Simulation summary

- interstitial F segregated to the (103)[010] STGB of C11b-structured WSi2, one solute atom per 1.00 nm²: r²SCAN (remark: not checked against measurements) interstitial segregation energy from bulk WSi2 at the lowest-energy segregation site (negative if exothermic) -1.92 eV